{"compound": "CsSrCl3", "space_group": "P4/mbm", "system": "(100) surface, 7.8 Å film", "method": "PBEsol+D4+SOC", "IP [eV]": 6.8}